DFT results

We ran r2SCAN meta-GGA on an O atom (bonded to 2 In and 2 Zn; 3.43 Å from the defect) at interstitial H (charge +1; as a hydroxyl; nearest metals Ga at 2.4 Å, In at 2.6 Å, Ga at 2.8 Å, Ga at 2.9 Å and Zn at 3.0 Å) in amorphous InGaZnO4 (remark: such values missed their lab check; a learned potential made the glass; includes a lasting rearrangement of the glass) and found that its electric quadrupole coupling constant C_Q of the O-17 nucleus is 2.85 MHz and its quadrupole asymmetry parameter η is 0.27.